{"compound": "Rb3MnIn3Br8", "space_group": "R-3m", "method": "r²SCAN+U+rVV10", "rubidium 4p occupation number per atom": 6.0, "mean energy of the filled rubidium 4p states measured from the valence band edge [eV]": -10.24, "manganese 3d occupation number per atom": 5.2, "mean energy of the filled manganese 3d states measured from the valence band edge [eV]": -3.65, "indium 5s occupation number per atom": 1.9, "mean energy of the filled indium 5s states measured from the valence band edge [eV]": -2.24}
{"compound": "SrLa4Se5", "space_group": "C2/m", "method": "r²SCAN+rVV10", "400–700 nm absorption cross section per volume of a sphere in water in the small-particle limit [μm²/μm³]": 23, "700–1350 nm absorption cross section per volume of a sphere in water in the small-particle limit [μm²/μm³]": 27}